We ran r²SCAN ΔSCF on r²SCAN+rVV10 geometries on a surface Ru atom (bonded to O and 9 Ru, and to Ga of the adsorbate; 1.1 Å below the adsorbate-free surface's top heavy atom; one of 3 alike) beside reacted GaMe3 (split into CH3Ga (on Ru) and 2 × CH3 (on Ru)) on Ru(0001), with a quarter layer of O in hcp hollows (2×2) (coverage 0.99 per nm²) (remark: its lab check passed, but had no case like this; other products may be lower) and found that its binding energy of the Ru 3d5/2 photoemission line (zero at the Fermi level, calibrated using one measured line) is 279.88 eV, its Ru 3d5/2 chemical shift referenced to the substrate's own Ru 3d5/2 line is -0.11 eV, its initial-state term of ΔEB(Ru 3d5/2) relative to the substrate line is -0.06 eV and its relaxation contribution to the Ru 3d5/2 chemical shift with respect to the substrate peak is -0.05 eV. When the gas-phase ion-pair formation e⁻ + InMe(vinyl) → In(vinyl)⁺ + CH3⁻ + e⁻ is calculated with PBE0-D3(BJ)//ωB97X-D3(BJ) (remark: not checked against measurements), the thermochemical onset at 0 K is 8.54 eV. When the gas-phase dissociation SiMeF3⁺ → SiMeF2⁺ + F is calculated with ωB97M-V//ωB97X-D3(BJ) (remark: not checked against measurements), the ΔE of dissociation at 0 K is 2.90 eV. We ran transition-state theory on r²SCAN+rVV10 on the etch step (*Si)Ge(OH)3 + H2O(g) → *SiH + Ge(OH)4(g) (H2O breaking the last Ge-Si back bond) on Si(111), with one H on each top Si atom (1.15 nm² cell) (remark: this method missed its lab check on barriers) and found that its log10 of the pseudo-first-order rate constant in s⁻¹ per free site, from the gas at 1 Torr and 25 °C is -22.7, its log10 of the pseudo-first-order rate constant in s⁻¹ per free site, from the gas at 1 Torr and 250 °C is -12.3, its log10 of the pseudo-first-order rate constant in s⁻¹ per free site, from the gas at 1 Torr and 600 °C is -6.6, its log10 of the kinetic constant in s⁻¹ for the adsorbed molecule passing over the barrier at 25 °C is -19.7, its log10 of the kinetic constant in s⁻¹ for the adsorbed molecule passing over the barrier at 250 °C is -6.2 and its log10 of the kinetic constant in s⁻¹ for the adsorbed molecule passing over the barrier at 600 °C is 0.9. When the impurity-diffusion jump of one palladium atom into a neighboring iridium vacancy in iridium (Ir) in Fm-3m (2.72 Å jump with fractional vector 0, 0.5, 0.5) is calculated with LAK + a wind-force scattering model (remark: the same calculation in r2SCAN missed its lab check; the calculated sign isn't robust; its sign is often wrong in transition metals), the electron-wind coefficient K = Z*_wind ρ for current along the jump (negative for a push along the electron flow) is -7 μΩ·cm. We ran DFT (LDA) on monoclinic (P21/c) HfO2 with N on 1.56% of the anion sites and F on 1.56% of the anion sites (stress-free, Hf32O62NF cell) (remark: not checked against measurements) and found that its minimum pseudocubic lattice parameter is 5.058 Å, its intermediate axis length of the pseudocubic unit cell is 5.139 Å and its maximum pseudocubic lattice parameter is 5.224 Å. When a substrate-free layer, 3 nm thick, parallel to the (100) plane of molybdenum (Mo) in Im-3m (19 atomic layers, 300 K, current along [011]) is calculated with PBEsol on rescaled r²SCAN geometries (remark: not checked against measurements), the ballistic-limit G/W is 30.5 G₀/nm, the ballistic conductance per unit cross-sectional area is 0.795 ×10¹⁵ S/m², the (G_bal/A)/(G_bal/A)_bulk is 0.644 and the relative conductivity σ/σ_bulk (constant-τ approximation, same τ for both) is 0.404. When Ta(NtBu)(NMe2)3 adsorbed on α-cristobalite SiO2(101) with 4.9 single silanols per nm² (coverage 0.61 per nm², intact) is calculated with r²SCAN+rVV10 (remark: at best metastable, as a reacted form is lower in r2SCAN+rVV10), the adsorption-induced deformation energy of the surface is 0.27 eV, the adsorbate strain energy (distortion/interaction analysis) is 0.10 eV, the interaction energy of the deformed adsorbate and surface is -1.54 eV and the nonlocal correlation contribution to the adsorption energy (dispersion) is -0.58 eV. We ran scalar-relativistic LDA on a free pair of neutral fluorine and gallium atoms (lowest electronic state found, relative to the separate atoms) (remark: not checked against measurements) and found that its two-body interaction energy at 1 Å separation is 33.11 eV, its two-body interaction energy at 1.1 Å separation is 15.64 eV, its two-body interaction energy at 1.2 Å separation is 5.330 eV, its two-body interaction energy at 1.3 Å separation is -0.635 eV, its two-body interaction energy at 1.4 Å separation is -4.001 eV and its two-body interaction energy at 1.5 Å separation is -5.823 eV. When the reaction MoCl5 → MoCl4* + Cl* at a full inhibitor layer of methanethiol (bound by MeSH → CH3S* + ½ H2; 8.1 per nm²), less one molecule per cell, on pristine W(110) (1.48 nm² cell) is calculated with rev-vdW-DF2//r²SCAN+rVV10 (remark: not checked against measurements; the reference layer relaxed to a lower form), the transition-state level, with the zero of energy at the separated reactants is -0.74 eV and the increase in TS energy caused by the inhibitor, relative to the uninhibited surface, each at its best site is 5.40 eV. When a W_i center in ordered Ga0.125Al0.875N in Cm (an ordered alloy) is calculated with DFT-HSE06, the shortest W–N bond length, q = +5 is 1.83 Å, the shortest W–N bond length, q = +4 is 1.98 Å, the shortest W–N bond length, q = +3 is 2.10 Å, the shortest W–N bond length, q = +2 is 2.08 Å, the shortest W–N bond length, q = +1 is 2.21 Å and the shortest W–N bond length, q = 0 is 2.21 Å. When a parallel bilayer of HfSe2 on ZrSe2 in AbC CaB stacking (sites lettered from the bottom, anions in capitals, strained to a common lattice) is calculated with rev-vdW-DF2 (remark: not checked against measurements; sensitive to the choice of valence shells), the total energy relative to the AbC AbC-stacked bilayer is 89.80 meV per unit cell and the interlayer separation measured between the facing planes of atoms is 3.598 Å. We ran LAK on r²SCAN geometries on an O vacancy (charge +1; the missing O was bonded to 2 Ga and 1 Zn; nearest metals Ga at 1.8 Å, Zn at 2.1 Å, Ga at 2.7 Å, Zn at 3.1 Å and Zn at 3.6 Å) in a-InGaZnO4 at a low density of 5.24 g/cm³ (remark: not checked against measurements; a learned potential made the glass; this form is never the stable one in HSE06) and found that its standard deviation of the full EPR spectrum due to In, Ga and H hyperfine splittings is 111.0 mT, its standard deviation of the complete electron paramagnetic resonance line shape from hyperfine coupling to all indium, gallium and hydrogen nuclei but the single largest contributor is 8.2 mT and its unpaired-spin participation ratio relative to the cell size (about 170 atoms) is 0.028. When nitrogen diffusing interstitially in cobalt (Co) in Fm-3m (ferromagnetic) is calculated with RPBE (remark: this method missed its lab check on diffusivities), the classical energy barrier to three-dimensional migration (no ZPE) is 1.46 eV and the Em (3D diffusion, with ZPE) is 1.44 eV. When a (111)-cut slab of cubic ZrO2 (P-43m) with 4 cationic layers and vacuum on both sides (bare, held to its symmetry) is calculated with HSE06 on r²SCAN+rVV10 geometries (remark: not checked against measurements), the ΔE_bulk of the parent phase relative to the m-phase (P21/c) is 124.0 meV per cation. We ran LAK on r²SCAN geometries on a Ga atom (bonded to 4 O at 1.84 to 1.87 Å) in amorphous Ga-Zn-O with Ga:Zn = 1:1 (defect-free, quenched sample 1) (remark: such values missed their lab check; a learned potential made the glass) and found that its ⁷¹Ga quadrupole coupling C_Q (eQV_zz/h) is 12.5 MHz. When a free pair of neutral manganese and iridium atoms (lowest electronic state found, relative to the separate atoms) is calculated with scalar-relativistic MP2 (remark: not checked against measurements; lacks spin-orbit coupling, which matters here; far from CCSD(T), as second order isn't enough), the two-body interaction energy at 1.4 Å separation is 13.73 eV, the two-body interaction energy at 1.5 Å separation is 6.871 eV and the two-body interaction energy at 1.6 Å separation is 2.771 eV. We ran DD-PBE0 on HSE06 geometries on P on Ge's site next to a vacancy of Si in zinc-blende SiGe in F-43m (an ordered alloy, charge -2, spin 1/2, about Cs symmetry, nucleus: Si with 4 Ge at 2.40 Å, 6.24 Å from the atom with the most spin, mean of 2 alike) and found that its spin density integrated over the atom's Voronoi cell is 0.009 electrons. When the La-Cu-Sn compound LaCuSn in P6_3/mmc (r2SCAN structure) is calculated with r²SCAN+SOC + Boltzmann transport with a constant mean free path (remark: the same calculation in r2SCAN missed its lab check; the mean Hall coefficient's sign depends on the scattering that is assumed; so anisotropic that a polycrystal's value can lie far from the mean), the ordinary low-field Hall coefficient RH for B ∥ a at 295 K (negative for electrons) is -13.7 ×10⁻¹⁰ m³/C, the normal Hall coefficient at 295 K in a weak magnetic field parallel to c (negative for n-type conduction) is -3.11 ×10⁻¹⁰ m³/C and the orientation-averaged normal Hall coefficient at 295 K (low field, negative for n-type conduction) is -10.2 ×10⁻¹⁰ m³/C. We ran RPBE on PBEsol geometries on O on an interstitial site at the 90° (edge) 1/2⟨111⟩ dislocation in tantalum (Ta) in Im-3m (Burgers vector 1/2⟨111⟩, line along ⟨112⟩, glide plane (110), one defect per 8.0 Å of line) (remark: the same calculation in r2SCAN missed its lab check; may be wrong, to judge by measurements) and found that its defect–dislocation interaction energy, with attraction counted as positive is 0.24 eV. We ran rev-vdW-DF2//r²SCAN+rVV10 on the reaction O-H* + Zr(NMe2)4 → O-Zr(NMe2)3* + HNMe2 (Zr(NMe2)4 = tetrakis(dimethylamido)zirconium) on amorphous HfO2 surface bearing 6.7 OH groups per nm² (1.19 nm² cell) (remark: not checked against measurements; one patch of a glass that a learned potential made) and found that its adsorbed-product state energy with respect to the isolated reactants is -1.87 eV, its energy of the separated products relative to the separated reactants is -0.85 eV, its reaction energy from the separated reactants to the separated products, with the surface annealed is -1.81 eV and its ΔE_des (gaseous product) is 1.01 eV. When an O vacancy in amorphous In-Ga-Zn oxide (In:Ga:Zn = 1:1:4) (156-atom sample no. 6) is calculated with HSE06 + transition-state theory with r²SCAN prefactors (remark: a learned potential made the glass; not checked against measurements; corrected for the glass's own relaxation), the log10 of the defect diffusivity in cm²/s, charge +2, 100 °C is -24.9, the log10 of the defect diffusivity in cm²/s, charge +2, 200 °C is -20.0, the log10 of the defect diffusivity in cm²/s, charge +2, 300 °C is -16.8 and the log10 of the defect diffusivity in cm²/s, charge +2, 400 °C is -14.5. We ran LAK on r²SCAN geometries on an In atom (bonded to 6 O; to 5 O without the defect; 2.74 Å from the defect) at interstitial H (charge -1; as a hydroxyl; nearest metals In at 2.7 Å, In at 2.7 Å, In at 3.0 Å, In at 3.3 Å and In at 3.5 Å) in amorphous In-Ga-Zn oxide (In:Ga:Zn = 3:1:1) (remark: such values missed their lab check, which had only other elements; a learned potential made the glass; it may ionize in a larger cell; metals trap two of the electrons, and in HSE06 such forms are almost never as stable as charge +1) and found that its ¹¹⁵In quadrupolar coupling constant C_Q is 307 MHz. We ran ωB97M-V//ωB97X-D3(BJ) on the gas-phase ion-pair formation e⁻ + AlH3(PMe3) → AlH2(PMe3)⁺ + H⁻ + e⁻ (remark: not checked against measurements) and found that its thermochemical onset at 0 K is 8.07 eV.